First-principles data

compound & symmetry & theory & remark & result & experiment \\
\hline
Ba$_2$FeInO$_5$ & Imma, #74 & r2SCAN+U & - & highest phonon frequency ω$_{max}$ 771 cm^-1; maximum ω$_{LO}$(Γ) 768 cm^-1; centroid of the phonon DOS 270 cm^-1; Debye temperature Θ$_D$ based on the mean phonon frequency ⟨ω⟩ 517 K; width of the largest phonon bandgap 6 cm^-1; vibrational energy at 0 K 50.1 meV/atom & - \\
KAl(BH$_4$)$_4$ & Fddd, #70 & DFT (r2SCAN) & - & highest phonon frequency ω$_{max}$ 2586 cm^-1; centroid of the phonon DOS 1099 cm^-1; Debye temperature Θ$_D$ based on the mean phonon frequency ⟨ω⟩ 2109 K; width of the largest phonon bandgap 762 cm^-1; vibrational energy at 0 K 204.4 meV/atom; constant-volume specific heat (Cv, 298 K) 1.73 J/g·K & - \\
AgGeF$_5$ & C2/c, #15 & DFT (r2SCAN) & - & highest phonon frequency ω$_{max}$ 696 cm^-1; maximum ω$_{LO}$(Γ) 696 cm^-1; centroid of the phonon DOS 287 cm^-1; Debye temperature Θ$_D$ based on the mean phonon frequency ⟨ω⟩ 551 K; width of the largest phonon bandgap 58 cm^-1; vibrational energy at 0 K 53.5 meV/atom & - \\
defect chalcopyrite ZnIn$_2$Te$_4$ & - & r2SCAN+rVV10 & - & highest phonon frequency ω$_{max}$ 194 cm^-1; maximum ω$_{LO}$(Γ) 194 cm^-1; centroid of the phonon DOS 112 cm^-1; Debye temperature Θ$_D$ based on the mean phonon frequency ⟨ω⟩ 215 K; width of the largest phonon bandgap 16 cm^-1; vibrational energy at 0 K 20.8 meV/atom & - \\
Ag7CuF12 & R-3 & DFT (r2SCAN) & has imaginary modes; may be too low, without LO-TO splitting & highest phonon frequency ω$_{max}$ 439 cm^-1 & - \\
BaAu$_2$Te$_2$S$_6$ & P-1, #2 & r2SCAN+rVV10 & - & highest phonon frequency ω$_{max}$ 380 cm^-1; maximum ω$_{LO}$(Γ) 380 cm^-1 & - \\
SiS$_2$ & P2$_1$/c, #14 & r2SCAN+rVV10 & - & highest phonon frequency ω$_{max}$ 623 cm^-1; maximum ω$_{LO}$(Γ) 623 cm^-1; centroid of the phonon DOS 308 cm^-1; Debye temperature Θ$_D$ based on the mean phonon frequency ⟨ω⟩ 590 K; width of the largest phonon bandgap 46 cm^-1; vibrational energy at 0 K 57.2 meV/atom & - \\
Fe$_2$V(PO$_4$)$_3$ & C2/c, #15 & r2SCAN+U & - & highest phonon frequency ω$_{max}$ 1272 cm^-1; maximum ω$_{LO}$(Γ) 1272 cm^-1; centroid of the phonon DOS 490 cm^-1; Debye temperature Θ$_D$ based on the mean phonon frequency ⟨ω⟩ 940 K; width of the largest phonon bandgap 177 cm^-1; vibrational energy at 0 K 91.1 meV/atom & - \\
TiPtSi & Pnma, #62 & DFT (r2SCAN) & may be too low, without LO-TO splitting & highest phonon frequency ω$_{max}$ 449 cm^-1 & - \\
B2 RbF & - & DFT (r2SCAN) & - & highest phonon frequency ω$_{max}$ 270 cm^-1; maximum ω$_{LO}$(Γ) 270 cm^-1; centroid of the phonon DOS 129 cm^-1; Debye temperature Θ$_D$ based on the mean phonon frequency ⟨ω⟩ 248 K; width of the largest phonon bandgap 0 cm^-1; vibrational energy at 0 K 24.0 meV/atom & RbF (Fm-3m): zone-centre LO phonon = 286 cm⁻¹ (infrared reflectivity oscillator fit); RbF (rock salt, Fm-3m): Debye temperature = 215.1 K (single crystal, 295 K, from elastic constants, Hill average of room-temperature elastic constants, ultrasonic pulse) \\
MgFeInO4 & Imma & r2SCAN+U & - & highest phonon frequency ω$_{max}$ 685 cm^-1; centroid of the phonon DOS 359 cm^-1; Debye temperature Θ$_D$ based on the mean phonon frequency ⟨ω⟩ 688 K; width of the largest phonon bandgap 0 cm^-1; vibrational energy at 0 K 66.7 meV/atom; constant-volume specific heat (Cv, 298 K) 0.518 J/g·K & - \\
Sr4Zr4O11 & P1 & DFT (r2SCAN) & - & highest phonon frequency ω$_{max}$ 782 cm^-1; maximum ω$_{LO}$(Γ) 782 cm^-1; centroid of the phonon DOS 285 cm^-1; Debye temperature Θ$_D$ based on the mean phonon frequency ⟨ω⟩ 546 K; width of the largest phonon bandgap 70 cm^-1; vibrational energy at 0 K 53.0 meV/atom & - \\
La2BiNiO6 & P21/c & r2SCAN+U & may be too low, without LO-TO splitting & highest phonon frequency ω$_{max}$ 532 cm^-1 & - \\